Relaxed structures from a DFT study of Si on C's site near the interface of SiO2 on 4H-SiC(11-20)

They can include metastable forms and reference structures, such as a clean host or a free molecule. Learned potentials proposed many of the starting structures, and made any amorphous part.

A periodic cell (C159H8O114Si213, charge +2), relaxed in HSE06:
494
Lattice="10.6618 10.0772 0 -10.6618 10.0772 0 0.455 0.5969 26.1351" pbc="T T T"
C 8.1 12.19 0.544
C 6.418 9.521 0.63
Si -7.856 10.229 0.632
Si 2.792 10.24 0.631
C -7.829 12.156 0.591
C -2.572 12.193 0.552
C 2.822 12.159 0.59
Si 4.567 5.202 0.742
C -6.115 7.076 0.667
C 4.553 7.088 0.67
Si -4.325 7.625 0.687
Si 6.347 7.624 0.68
C -4.259 9.527 0.675
Si 8.119 10.289 0.732
Si 4.57 15.264 0.73
C -0.611 17.302 0.749
Si 1.028 2.636 0.787
C 0.935 4.532 0.79
C -4.328 4.596 0.837
Si -0.741 5.353 0.799
C -0.612 7.222 0.761
C -9.577 9.515 0.766
C 1.071 9.517 0.755
Si -2.557 10.294 0.756
Si 1.02 12.716 0.772
Si -4.34 12.813 0.797
Si 6.328 12.804 0.783
C 0.933 14.61 0.791
C -4.331 14.682 0.844
Si -0.74 15.433 0.799
Si 1.174 7.674 0.894
Si 1.175 17.747 0.904
Si -1.639 2.727 2.145
Si -1.643 12.809 2.147
Si 0.132 0.172 2.234
C -3.39 7.109 2.238
C 7.278 7.109 2.235
Si -1.615 7.772 2.246
C -6.986 9.616 2.209
C 3.674 9.62 2.197
C 9.021 9.658 2.242
Si -5.214 10.225 2.203
Si 5.45 10.226 2.167
Si 0.123 10.251 2.227
Si -6.962 12.745 2.195
Si 3.698 12.746 2.186
C 3.685 14.628 2.249
Si -1.61 17.85 2.242
C 0.124 2.055 2.278
C -1.634 4.618 2.279
C 3.686 4.552 2.258
Si -3.41 5.224 2.32
Si 1.914 5.163 2.293
Si -6.942 7.712 2.256
Si 3.721 7.717 2.251
C -1.647 9.658 2.253
C -5.202 12.113 2.282
C 0.118 12.134 2.266
C 5.461 12.112 2.268
C -1.633 14.699 2.283
Si 1.913 15.238 2.295
Si -3.409 15.305 2.325
C 1.988 7.033 2.372
C 1.986 17.107 2.384
C 6.364 9.615 3.729
Si 2.803 10.246 3.74
C 2.795 12.137 3.74
C -2.526 12.166 3.733
C 8.138 12.162 3.728
Si 1.017 2.678 3.8
C -4.31 4.57 3.822
C 1.021 4.559 3.822
Si -0.746 5.211 3.807
Si 4.584 5.199 3.787
C -6.046 7.098 3.781
C -0.741 7.112 3.787
C 4.622 7.098 3.77
Si -4.28 7.731 3.774
Si 1.039 7.72 3.812
Si 6.388 7.732 3.768
C -9.629 9.606 3.774
C -4.302 9.615 3.753
C 1.031 9.61 3.762
Si -7.859 10.243 3.755
Si -2.534 10.273 3.772
Si 8.134 10.27 3.763
C -7.865 12.135 3.751
Si -4.307 12.76 3.795
Si 1.015 12.758 3.792
Si 6.356 12.757 3.784
C -4.307 14.649 3.829
C 1.021 14.637 3.826
Si -0.744 15.29 3.812
Si 4.583 15.276 3.782
C -0.738 17.19 3.791
Si 1.042 17.795 3.83
C 0.136 2.053 5.332
Si -1.637 2.688 5.29
C -1.637 4.574 5.331
C 3.695 4.57 5.325
Si -3.411 5.204 5.334
Si 1.922 5.201 5.329
C -3.403 7.1 5.315
C 1.933 7.096 5.329
C 7.268 7.101 5.316
Si -6.957 7.722 5.308
Si -1.635 7.732 5.308
Si 3.708 7.723 5.285
C -6.967 9.611 5.3
C -1.643 9.623 5.304
C 3.697 9.611 5.277
C 9.025 9.621 5.305
Si -10.519 10.241 5.31
Si -5.193 10.243 5.296
Si 0.136 10.247 5.298
Si 5.472 10.242 5.277
C -5.192 12.135 5.33
C 0.132 12.135 5.326
C 5.469 12.133 5.318
Si -6.969 12.757 5.295
Si -1.638 12.771 5.293
Si 3.692 12.761 5.282
C 3.696 14.65 5.319
C -1.634 14.656 5.341
Si -3.408 15.284 5.341
Si 1.923 15.279 5.338
Si -1.625 17.808 5.319
C 1.931 17.173 5.355
Si -0.74 5.203 6.848
Si 4.594 5.202 6.849
C -6.07 7.099 6.843
C -0.74 7.1 6.839
C 4.603 7.096 6.814
Si -4.3 7.724 6.838
Si 1.034 7.727 6.829
Si 6.375 7.725 6.837
C -4.302 9.612 6.84
C 1.027 9.617 6.836
C 6.366 9.611 6.825
Si -7.85 10.239 6.839
Si -2.53 10.249 6.833
Si 2.805 10.248 6.802
Si 8.141 10.244 6.836
C -7.853 12.135 6.844
C -2.527 12.142 6.842
C 2.803 12.141 6.823
C 8.137 12.136 6.839
Si 6.36 12.759 6.847
Si 4.591 15.284 6.846
Si 1.031 2.679 6.857
C -4.299 4.57 6.867
C 1.034 4.567 6.862
C -9.626 9.609 6.854
Si -4.301 12.761 6.858
Si 1.027 12.764 6.853
C 1.035 14.65 6.876
C -4.296 14.65 6.877
Si -0.738 15.284 6.863
C -0.733 17.179 6.861
Si 1.043 17.799 6.871
C 1.931 7.099 8.345
Si 3.703 7.729 8.31
C 3.694 9.618 8.334
C 0.145 2.052 8.403
Si -1.631 2.677 8.375
C -1.627 4.564 8.382
C 3.709 4.571 8.399
Si -3.403 5.199 8.386
Si 1.931 5.201 8.376
C -3.409 7.094 8.372
C 7.268 7.097 8.388
Si -6.951 7.716 8.378
Si -1.646 7.723 8.352
C -6.958 9.607 8.384
C -1.641 9.613 8.367
C 9.034 9.609 8.38
Si -5.184 10.238 8.379
Si 5.473 10.244 8.352
Si 0.128 10.255 8.365
C -5.184 12.134 8.406
C 0.135 12.144 8.399
C 5.471 12.137 8.39
Si -6.96 12.758 8.374
Si -1.636 12.765 8.379
Si 3.695 12.774 8.351
C -1.625 14.651 8.401
C 3.708 14.655 8.386
Si -3.396 15.281 8.396
Si 1.931 15.279 8.402
C 1.934 17.173 8.408
Si -1.619 17.8 8.388
Si 0.15 20.314 8.385
C 4.614 7.098 9.838
Si 0.996 7.734 9.825
Si 2.781 10.299 9.827
Si 1.034 2.672 9.934
C -4.279 4.563 9.934
C 1.051 4.558 9.917
Si -0.727 5.193 9.893
Si 4.615 5.212 9.917
C -6.048 7.082 9.906
C -0.751 7.089 9.869
Si -4.275 7.713 9.91
Si 6.379 7.728 9.903
C -9.619 9.606 9.931
C -4.292 9.605 9.923
C 1.018 9.625 9.9
C 6.37 9.608 9.897
Si -7.842 10.229 9.921
Si -2.517 10.238 9.902
Si 8.148 10.235 9.907
C -7.845 12.136 9.918
C -2.519 12.133 9.93
C 8.141 12.128 9.924
C 2.792 12.168 9.872
Si -4.293 12.753 9.939
Si 1.024 12.771 9.936
Si 6.366 12.754 9.924
C -4.28 14.647 9.946
Si -0.727 15.278 9.926
Si 4.605 15.266 9.921
C -0.729 17.172 9.936
Si 1.055 17.792 9.939
C 1.044 14.653 9.95
Si 3.577 7.843 11.164
C 1.874 7.099 11.3
C 3.663 9.696 11.321
C -1.596 4.558 11.442
Si 1.948 5.207 11.423
C -3.343 7.082 11.443
Si -6.924 7.686 11.436
Si -1.577 7.718 11.411
C -1.62 9.603 11.436
C 9.039 9.603 11.449
Si 5.464 10.246 11.405
Si -6.958 12.736 11.448
Si 3.69 12.732 11.419
C 0.135 2.045 11.494
Si -1.63 2.67 11.451
C 3.741 4.608 11.493
Si -3.375 5.183 11.456
C 7.264 7.078 11.469
C -6.951 9.577 11.46
Si -5.19 10.227 11.456
Si 0.154 10.236 11.464
C -5.184 12.13 11.499
C 0.143 12.136 11.515
C 5.475 12.129 11.472
Si -1.626 12.752 11.461
C -1.602 14.641 11.469
C 3.724 14.617 11.465
Si -3.376 15.257 11.469
Si 1.955 15.267 11.482
C 1.956 17.162 11.474
Si -1.585 17.796 11.475
Si 0.155 20.306 11.462
Si -0.659 5.201 12.925
C -5.962 7.005 12.911
Si 1.171 7.697 12.906
C 6.364 9.615 12.947
Si 2.818 10.172 12.934
C -7.888 12.069 12.917
C 2.771 12.058 12.91
Si 1.049 2.668 13.021
C -4.236 4.541 13.027
C 1.114 4.55 12.986
C -0.626 7.08 12.955
Si -4.23 7.71 12.953
Si 6.538 7.752 13.022
C -4.313 9.599 12.988
C 1.055 9.565 13.029
Si -7.86 10.186 12.989
Si -2.543 10.214 12.95
Si 8.148 10.219 12.977
C -2.532 12.106 13.003
C 8.123 12.12 13.01
Si 6.355 12.731 13.03
C -4.231 14.629 13.045
Si 4.635 15.202 13.006
Si -0.685 15.281 12.987
C -0.693 17.168 13.029
Si 1.106 17.794 13.027
C 1.028 19.673 13.011
Si 4.648 4.969 13.092
Si -4.288 12.716 13.057
Si 1.055 12.769 13.06
C 1.112 14.669 13.059
Si 4.133 7.526 13.26
C 2.523 6.942 14.07
C 3.86 9.264 14.253
Si -1.627 2.732 14.449
Si 2.142 5.198 14.432
Si -6.753 7.649 14.411
Si -1.585 7.727 14.391
C -1.624 9.548 14.421
Si 3.595 12.633 14.425
C -1.539 4.646 14.481
Si -3.328 5.27 14.503
C -3.305 7.128 14.525
C -6.9 9.492 14.497
C 9.019 9.541 14.479
Si 5.47 10.149 14.522
Si 0.084 10.196 14.528
C 5.366 12.054 14.541
Si -7.038 12.535 14.457
Si -1.637 12.774 14.462
C -1.594 14.657 14.506
Si -3.343 15.341 14.55
C 2.121 17.256 14.545
Si 0.076 20.276 14.514
C 0.106 2.03 14.578
C 3.793 4.335 14.612
C 7.279 7.133 14.581
Si -5.159 10.171 14.587
C -5.235 12.057 14.595
C 0.116 12.085 14.603
C 3.763 14.531 14.583
Si 2.033 15.372 14.604
Si -1.597 17.757 14.575
H -2.142 9.886 15.325
Si 3.308 7.956 15.436
H 8.523 9.937 15.373
H 2.911 12.099 15.624
O 1.138 5.196 15.728
O -5.821 7.235 15.73
H -7.729 12.02 15.653
O -0.575 7.072 15.795
O -7.547 9.436 15.808
O -4.387 9.43 15.833
O 6.213 9.454 15.812
O 5.509 12.701 15.837
O 1.005 15.105 15.832
O 0.417 2.507 15.937
O -4.185 4.951 15.85
Si -0.465 5.285 15.855
O -5.125 12.69 15.901
O -4.248 15.056 15.88
Si -0.597 15.354 15.938
O -0.916 16.965 15.879
O 0.614 19.53 15.856
O 4.709 7.34 16.047
Si -4.295 7.793 15.996
O 0.443 9.532 16.014
O -2.138 12.365 15.984
O 0.4 12.483 15.984
O 8.535 12.475 15.989
Si -5.65 14.258 16.047
Si 5.029 14.294 15.981
Si 1.827 18.459 15.976
Si 6.291 7.823 16.051
O 2.213 7.884 16.591
Si 0.622 8.067 16.644
Si -0.873 2.844 16.941
Si -0.903 12.834 16.962
O -0.876 4.485 17.19
O -1.002 14.453 17.232
O 4.303 4.571 17.422
O -3.605 7.465 17.428
O 4.372 14.615 17.397
O 1.683 17.688 17.371
O 7.01 7.489 17.456
O 0.34 7.535 18.111
O -0.876 2.135 18.345
O -0.876 12.094 18.366
Si -3.536 8.095 18.948
Si 4.32 4.443 19.033
Si 7 8.117 18.965
Si 4.483 14.387 18.988
Si 1.566 17.948 18.965
O 5.507 8.748 19.052
O -4.949 8.86 19.07
O -2.188 9.007 19.05
O 8.314 9.066 19.067
O 2.803 8.166 19.2
O 0.341 18.974 19.203
O 3.926 12.94 19.348
Si 1.228 7.921 19.449
O -7.611 8.334 19.358
O -6.874 13.072 19.398
O 6.034 14.465 19.4
O -4.823 14.689 19.524
O 3.693 10.462 19.598
O 3.364 5.525 19.742
O -6.657 10.624 19.699
Si 4.095 8.939 19.816
O 0.448 9.275 19.845
O -2.948 12.905 19.765
O 3.637 15.506 19.759
Si -1.357 2.166 19.893
Si -6.308 9.088 19.902
Si -1.444 12.364 19.865
O 1.297 16.624 19.857
Si 9.642 9.263 19.998
O 7.755 12.619 20.01
O -3.426 7.071 20.179
O 7.188 7.132 20.21
Si -1.126 9.443 20.217
O 1.674 1.842 20.341
Si 3.25 11.825 20.271
Si -7.373 11.883 20.333
O 1.659 12.074 20.271
O 1.115 6.676 20.465
O 9.613 10.792 20.466
O -1.429 10.957 20.625
Si 6.833 13.782 20.63
Si -3.883 13.916 20.589
O -0.523 13.38 20.703
O -0.498 3.203 20.767
Si 2.405 15.84 20.753
Si 2.315 5.706 20.975
Si 0.951 13.105 21.295
Si 0.96 2.878 21.366
O 1.742 4.287 21.427
O -2.964 4.845 21.352
O 4.288 8.533 21.361
O -6.077 8.671 21.439
O 1.744 14.507 21.352
O -2.979 14.987 21.364
O -1.016 18.531 21.382
O -1.266 8.544 21.514
Si -3.52 6.329 21.618
Si -3.49 16.478 21.649
O -4.779 13.193 21.686
O 5.807 13.236 21.719
O 3.687 11.828 21.821
O -7.004 11.978 21.896
O 2.986 16.719 21.984
O -5.059 6.351 22.123
O 3.057 6.388 22.233
O 5.66 6.427 22.209
Si 4.351 7.332 22.444
Si -6.286 7.375 22.384
Si -5.666 12.334 22.702
Si 4.976 12.257 22.676
O -2.634 6.933 22.827
O 0.975 12.438 22.774
O -2.531 17.09 22.785
Si -1.681 18.459 22.847
O 0.957 2.232 22.852
Si -1.85 8.333 22.98
O 5.867 10.977 23.03
O -4.861 11.015 23.097
O 7.968 9.585 23.17
O -2.879 9.496 23.352
O -6.281 7.866 23.917
O 4.406 7.949 23.922
O -0.611 8.275 24.019
Si 7.169 10.743 23.96
Si -3.575 10.767 24.033
O -2.635 12.089 23.978
O 8.051 12.104 23.96
O 4.524 13 24.024
O -6.06 13.129 24.033
O -0.51 18.396 23.964
O -0.629 3.757 24.086
O -0.653 13.833 24.082
Si 0.84 3.102 24.207
Si 0.839 13.225 24.177
O 2.211 3.982 24.361
O 2.211 14.103 24.358
O -3.076 4.551 24.474
O -3.082 14.634 24.475
Si -2.028 3.295 24.778
Si -2.044 13.367 24.782
Si 3.638 3.694 25.14
Si 3.632 13.747 25.126
Si -6.713 8.338 25.39
Si 3.959 8.367 25.401
Si -0.381 8.985 25.445
O 6.474 10.472 25.421
Si -0.352 19.066 25.42
Si -2.892 5.788 25.532
O -3.21 7.411 25.504
O 7.451 7.41 25.493
O 0.955 9.948 25.549
O -6.804 9.973 25.494
O 3.866 10.001 25.499
O 9.152 10.114 25.548
O -4.242 10.559 25.51
O 4.316 15.167 25.548
Si -2.893 15.867 25.536
O 4.279 5.13 25.572
O -1.524 10.122 25.577
O 0.762 12.531 25.643
O 0.973 20.035 25.56
O 0.748 2.441 25.681
O -1.284 5.646 25.701
O 2.475 7.751 25.714
O -1.286 15.723 25.705
O 2.465 17.811 25.723
H -4.669 12.999 25.769
H 6.007 12.966 25.754
H 1.912 5.528 26.053
H 1.913 15.608 26.056

A periodic cell (C159H8O114Si213, charge +1, net moment 1 μB), relaxed in HSE06:
494
Lattice="10.6618 10.0772 0 -10.6618 10.0772 0 0.455 0.5969 26.1351" pbc="T T T"
C 8.099 12.189 0.544
C 6.418 9.52 0.631
Si -7.856 10.228 0.632
Si 2.792 10.239 0.633
C -7.829 12.156 0.589
C -2.573 12.193 0.552
C 2.822 12.158 0.59
Si 4.567 5.201 0.744
C -6.116 7.075 0.667
C 4.552 7.087 0.67
Si -4.325 7.624 0.688
Si 6.346 7.623 0.681
C -4.259 9.527 0.676
Si 8.118 10.288 0.733
Si 4.569 15.263 0.732
C -0.612 17.301 0.749
Si 1.027 2.635 0.786
C 0.934 4.531 0.789
C -4.328 4.596 0.838
Si -0.741 5.352 0.8
C -0.613 7.221 0.76
C -9.577 9.514 0.765
C 1.071 9.516 0.755
Si -2.557 10.293 0.758
Si 1.019 12.715 0.773
Si -4.341 12.812 0.798
Si 6.327 12.803 0.784
C 0.933 14.61 0.791
C -4.331 14.682 0.844
Si -0.741 15.432 0.801
Si 1.173 7.673 0.896
Si 1.174 17.746 0.905
Si -1.639 2.726 2.147
Si -1.643 12.808 2.15
Si 0.132 0.17 2.235
C -3.39 7.107 2.238
C 7.278 7.108 2.236
Si -1.615 7.771 2.248
C -6.987 9.615 2.208
C 3.674 9.619 2.198
C 9.021 9.657 2.242
Si -5.214 10.223 2.204
Si 0.124 10.249 2.23
Si 5.45 10.224 2.17
Si -6.963 12.744 2.195
Si 3.697 12.744 2.188
C 3.685 14.627 2.249
Si -1.61 17.849 2.244
C 0.123 2.054 2.276
C -1.634 4.617 2.279
C 3.686 4.551 2.257
Si -3.411 5.223 2.321
Si 1.914 5.162 2.293
Si -6.943 7.711 2.257
Si 3.721 7.716 2.253
C -1.646 9.657 2.253
C -5.202 12.112 2.281
C 0.117 12.133 2.266
C 5.46 12.111 2.268
C -1.633 14.698 2.283
Si 1.913 15.237 2.297
Si -3.409 15.304 2.326
C 1.988 7.032 2.372
C 1.986 17.106 2.384
C 6.363 9.614 3.73
Si 2.803 10.245 3.744
C -7.865 12.133 3.748
C 2.795 12.136 3.74
C -2.526 12.165 3.732
C 8.137 12.161 3.727
Si 1.017 2.677 3.801
C -4.31 4.568 3.821
C 1.02 4.558 3.82
Si -0.746 5.209 3.809
Si 4.584 5.197 3.788
C -6.046 7.097 3.78
C -0.741 7.111 3.786
C 4.622 7.097 3.77
Si -4.28 7.73 3.776
Si 1.039 7.719 3.815
Si 6.388 7.73 3.772
C -9.629 9.605 3.773
C -4.301 9.614 3.752
C 1.031 9.609 3.762
Si -7.859 10.242 3.756
Si -2.533 10.272 3.774
Si 8.133 10.269 3.766
Si -4.307 12.759 3.797
Si 1.015 12.756 3.795
Si 6.355 12.756 3.786
C -4.307 14.648 3.829
C 1.021 14.636 3.826
Si -0.745 15.289 3.815
Si 4.582 15.274 3.784
C -0.738 17.189 3.791
Si 1.042 17.794 3.832
C 0.135 2.051 5.33
Si -1.637 2.686 5.292
C -1.637 4.573 5.33
C 3.695 4.569 5.322
Si -3.412 5.203 5.336
Si 1.922 5.199 5.33
C -3.402 7.099 5.314
C 1.933 7.095 5.328
C 7.267 7.101 5.316
Si -6.957 7.72 5.31
Si -1.634 7.73 5.31
Si 3.709 7.721 5.29
C -6.966 9.609 5.298
C -1.642 9.622 5.304
C 3.697 9.61 5.278
C 9.024 9.619 5.304
Si -10.519 10.239 5.312
Si -5.193 10.242 5.298
Si 0.137 10.245 5.301
Si 5.472 10.24 5.281
C -5.192 12.134 5.328
C 0.133 12.134 5.326
C 5.469 12.132 5.318
Si -6.97 12.756 5.295
Si -1.638 12.77 5.296
Si 3.692 12.759 5.286
C 3.695 14.648 5.319
C -1.634 14.655 5.34
Si -3.408 15.283 5.344
Si 1.922 15.277 5.341
Si -1.626 17.807 5.322
C 1.931 17.171 5.354
Si -0.74 5.202 6.85
C -6.069 7.096 6.841
C -0.739 7.099 6.837
C 4.603 7.094 6.815
Si -4.299 7.723 6.839
Si 1.036 7.725 6.834
Si 6.375 7.722 6.843
C -4.301 9.611 6.838
C 1.029 9.615 6.836
C 6.365 9.61 6.827
Si -7.851 10.237 6.839
Si -2.529 10.248 6.836
Si 2.807 10.245 6.809
Si 8.141 10.242 6.84
C -7.854 12.131 6.838
C -2.527 12.141 6.841
C 2.804 12.138 6.824
C 8.136 12.135 6.838
Si 4.591 15.281 6.849
Si 1.03 2.677 6.858
C -4.299 4.568 6.866
C 1.033 4.565 6.859
Si 4.593 5.2 6.85
C -9.626 9.607 6.852
Si -4.301 12.76 6.86
Si 1.027 12.762 6.856
Si 6.36 12.757 6.851
C -4.296 14.649 6.876
C 1.035 14.648 6.876
Si -0.739 15.283 6.866
C -0.734 17.178 6.861
Si 1.042 17.797 6.873
C 1.932 7.096 8.345
Si 3.706 7.724 8.322
C 3.696 9.614 8.337
C 0.143 2.05 8.399
Si -1.632 2.676 8.377
C -1.628 4.564 8.38
C 3.707 4.566 8.391
Si -3.402 5.199 8.387
Si 1.932 5.198 8.377
C -3.407 7.093 8.37
C 7.267 7.097 8.389
Si -6.95 7.713 8.378
Si -1.642 7.723 8.354
C -6.957 9.602 8.379
C -1.639 9.613 8.366
C 9.033 9.609 8.38
Si -5.184 10.237 8.38
Si 5.474 10.241 8.361
Si 0.132 10.252 8.37
C -5.185 12.132 8.403
C 0.136 12.142 8.399
C 5.472 12.135 8.39
Si -6.962 12.753 8.374
Si -1.636 12.764 8.382
Si 3.696 12.77 8.357
C -1.626 14.651 8.4
C 3.708 14.652 8.386
Si -3.399 15.28 8.401
Si 1.931 15.277 8.404
C 1.934 17.171 8.406
Si -1.621 17.799 8.392
Si 0.148 20.312 8.387
C 4.613 7.091 9.841
Si 1.005 7.73 9.834
Si 2.79 10.287 9.842
Si 1.036 2.669 9.932
C -4.278 4.565 9.932
C 1.049 4.555 9.912
Si -0.724 5.195 9.892
Si 4.606 5.199 9.921
C -6.047 7.081 9.902
C -0.746 7.09 9.867
Si -4.274 7.713 9.909
Si 6.378 7.724 9.915
C -9.62 9.603 9.928
C -4.291 9.604 9.919
C 1.023 9.623 9.901
C 6.37 9.609 9.902
Si -7.844 10.224 9.916
Si -2.516 10.239 9.903
Si 8.148 10.236 9.913
C -7.849 12.12 9.905
C -2.519 12.133 9.928
C 8.142 12.13 9.923
C 2.795 12.162 9.876
Si -4.295 12.755 9.942
Si 1.026 12.768 9.94
Si 6.367 12.755 9.928
C -4.282 14.647 9.944
C 1.043 14.651 9.948
Si -0.73 15.279 9.93
Si 4.606 15.266 9.922
C -0.73 17.173 9.936
Si 1.052 17.791 9.94
Si 3.599 7.819 11.203
C 1.881 7.092 11.303
C 3.673 9.68 11.335
C -1.593 4.564 11.438
Si 1.957 5.198 11.421
C -3.34 7.085 11.439
Si -6.924 7.688 11.433
Si -1.572 7.72 11.411
C -1.618 9.604 11.433
Si 5.47 10.248 11.421
Si -6.963 12.733 11.434
Si 3.692 12.733 11.422
C 0.138 2.048 11.492
Si -1.625 2.677 11.45
C 3.727 4.556 11.464
Si -3.372 5.187 11.455
C 7.262 7.091 11.477
C -6.95 9.575 11.455
C 9.042 9.61 11.45
Si -5.19 10.229 11.454
Si 0.159 10.236 11.467
C -5.185 12.125 11.492
C 0.142 12.138 11.513
C 5.476 12.137 11.472
Si -1.629 12.756 11.462
C -1.607 14.645 11.466
C 3.724 14.619 11.463
Si -3.389 15.268 11.479
Si 1.954 15.268 11.481
C 1.956 17.162 11.471
Si -1.598 17.8 11.478
Si 0.154 20.308 11.462
Si -0.652 5.208 12.923
C -5.959 7.008 12.906
C -0.622 7.087 12.95
Si -4.227 7.714 12.949
Si 1.186 7.697 12.915
Si -2.542 10.219 12.948
Si 2.83 10.165 12.95
C -7.889 12.063 12.906
C 2.772 12.061 12.908
Si 1.056 2.674 13.021
C -4.233 4.549 13.024
C 1.115 4.556 12.987
Si 6.495 7.802 13.029
C -4.311 9.6 12.984
C 1.057 9.57 13.024
C 6.389 9.666 12.957
Si -7.86 10.188 12.985
Si 8.152 10.239 12.981
C -2.535 12.105 12.999
C 8.136 12.14 13.007
Si 6.362 12.736 13.032
C -4.24 14.62 13.036
Si 4.637 15.206 13.003
Si -0.69 15.286 12.984
C -0.693 17.172 13.026
Si 1.101 17.797 13.023
C 1.029 19.674 13.009
Si 4.623 5.024 13.07
Si -4.292 12.73 13.05
Si 1.058 12.771 13.057
C 1.109 14.672 13.055
Si 4.197 7.37 13.265
C 2.497 6.969 14.093
C 3.851 9.318 14.277
Si -1.619 2.744 14.445
Si 2.144 5.215 14.442
Si -6.752 7.651 14.405
Si -1.576 7.732 14.386
C -1.621 9.552 14.417
Si 3.598 12.636 14.422
C -1.535 4.656 14.481
Si -3.324 5.277 14.499
C -3.299 7.135 14.521
C -6.897 9.491 14.492
C 9.027 9.551 14.478
Si 0.089 10.2 14.52
Si 5.467 10.166 14.526
C 5.373 12.072 14.545
Si -7.046 12.537 14.45
Si -1.642 12.781 14.455
C -1.603 14.664 14.501
Si -3.362 15.357 14.53
C 2.122 17.257 14.54
Si 0.08 20.282 14.513
C 0.11 2.035 14.578
C 3.773 4.319 14.604
C 7.285 7.148 14.576
Si -5.159 10.178 14.58
C -5.239 12.06 14.586
C 0.113 12.091 14.598
C 3.762 14.539 14.579
Si 2.03 15.375 14.598
Si -1.604 17.765 14.57
H -2.139 9.89 15.321
Si 3.312 7.994 15.411
H 8.528 9.943 15.373
H -7.73 11.974 15.63
H 2.912 12.119 15.626
O 1.137 5.188 15.742
O -5.819 7.236 15.724
O -4.184 4.966 15.848
O -0.565 7.08 15.789
O -7.538 9.428 15.807
O -4.389 9.434 15.829
O 6.223 9.466 15.811
O 5.512 12.72 15.842
O 1.002 15.108 15.826
O 0.417 2.507 15.941
Si -0.462 5.294 15.855
O -5.129 12.696 15.892
O -4.259 15.065 15.866
Si -0.602 15.363 15.928
O -0.906 16.974 15.873
O 0.624 19.539 15.856
O 4.71 7.354 16.032
Si -4.294 7.798 15.986
Si 6.29 7.832 16.034
O 0.445 9.539 16.009
O -2.138 12.37 15.981
O 0.4 12.487 15.98
O 8.535 12.485 15.983
Si -5.663 14.266 16.02
Si 5.029 14.309 15.974
Si 1.83 18.461 15.969
O 2.243 7.923 16.607
Si 0.651 8.074 16.629
Si -0.875 2.853 16.935
Si -0.903 12.843 16.952
O -0.885 4.493 17.19
O -1.001 14.461 17.226
O 4.307 4.569 17.414
O -3.609 7.47 17.425
O 7.004 7.497 17.45
O 4.375 14.633 17.395
O 1.688 17.691 17.367
O 0.352 7.54 18.097
O -0.882 2.144 18.341
O -0.872 12.105 18.361
Si -3.537 8.098 18.941
Si 4.324 4.448 19.018
Si 7.002 8.12 18.954
O -2.191 9.012 19.049
Si 4.485 14.397 18.982
Si 1.566 17.948 18.958
O 5.512 8.754 19.065
O -4.949 8.863 19.075
O 8.314 9.073 19.067
O 2.807 8.171 19.217
O 0.341 18.973 19.203
O 3.916 12.955 19.347
Si 1.229 7.922 19.438
O -7.614 8.336 19.363
O -6.865 13.078 19.402
O 6.035 14.463 19.399
O -4.823 14.698 19.526
O 3.702 10.472 19.594
O 3.364 5.526 19.732
O -6.659 10.627 19.697
Si 4.099 8.948 19.819
O 0.446 9.274 19.842
O -2.946 12.911 19.763
O 3.647 15.517 19.762
Si -1.355 2.17 19.889
Si -6.31 9.091 19.901
Si -1.442 12.372 19.856
O 1.299 16.624 19.853
Si 9.643 9.268 19.994
O 7.756 12.618 20.019
O -3.425 7.073 20.173
O 7.2 7.132 20.2
Si -1.125 9.449 20.211
O 1.677 1.849 20.338
Si 3.25 11.832 20.266
Si -7.37 11.889 20.33
O 1.657 12.072 20.272
O 1.111 6.676 20.454
O 9.621 10.798 20.462
O -1.425 10.963 20.617
Si 6.833 13.783 20.63
Si -3.884 13.92 20.585
O -0.522 13.385 20.702
Si 2.408 15.844 20.749
O -0.497 3.208 20.764
Si 2.316 5.712 20.962
Si 0.952 13.108 21.291
O 1.75 14.508 21.346
Si 0.962 2.886 21.362
O 1.745 4.294 21.426
O -2.965 4.849 21.352
O 4.289 8.554 21.37
O -6.082 8.678 21.441
O -2.981 14.989 21.367
O -1.014 18.54 21.383
O -1.268 8.556 21.513
Si -3.52 6.333 21.612
Si -3.489 16.483 21.638
O -4.775 13.19 21.683
O 5.808 13.241 21.722
O 3.687 11.834 21.817
O -7.003 11.977 21.895
O 2.985 16.72 21.984
O -5.059 6.358 22.12
O 3.057 6.398 22.22
O 5.661 6.439 22.198
Si 4.35 7.341 22.438
Si -6.287 7.379 22.382
Si -5.665 12.336 22.7
Si 4.975 12.26 22.675
O 0.958 2.238 22.848
O -2.632 6.937 22.822
O 0.975 12.443 22.773
O -2.531 17.094 22.779
Si -1.682 18.462 22.844
Si -1.851 8.338 22.977
O 5.866 10.98 23.031
O -4.863 11.017 23.1
O 7.965 9.587 23.171
O -2.883 9.496 23.355
O -6.282 7.866 23.917
O 4.405 7.945 23.923
O -0.612 8.277 24.018
Si 7.167 10.745 23.96
Si -3.576 10.768 24.035
O -2.634 12.09 23.978
O 8.05 12.105 23.96
O 4.522 13.001 24.024
O -6.06 13.134 24.03
O -0.513 18.397 23.964
O -0.63 3.757 24.087
O -0.653 13.834 24.083
Si 0.84 3.104 24.204
Si 0.839 13.227 24.177
O 2.211 3.984 24.36
O 2.21 14.106 24.358
O -3.076 4.552 24.474
O -3.082 14.634 24.476
Si -2.029 3.295 24.779
Si -2.045 13.367 24.784
Si 3.639 3.695 25.139
Si 3.631 13.747 25.128
Si -6.713 8.337 25.39
Si 3.959 8.366 25.402
Si -0.381 8.984 25.445
O 6.473 10.473 25.422
Si -0.353 19.065 25.421
Si -2.893 5.787 25.534
O -3.212 7.41 25.503
O 7.45 7.41 25.493
O 0.954 9.948 25.549
O -6.805 9.972 25.493
O 3.865 9.999 25.499
O 9.151 10.115 25.549
O -4.243 10.56 25.511
O 4.316 15.167 25.549
Si -2.894 15.867 25.538
O 4.279 5.131 25.571
O -1.525 10.123 25.577
O 0.763 12.531 25.641
O 0.972 20.034 25.559
O 0.749 2.441 25.677
O -1.285 5.647 25.702
O 2.473 7.751 25.714
O -1.286 15.723 25.705
O 2.464 17.81 25.722
H -4.668 13.001 25.768
H 6.007 12.968 25.754
H 1.912 5.527 26.052
H 1.913 15.607 26.057
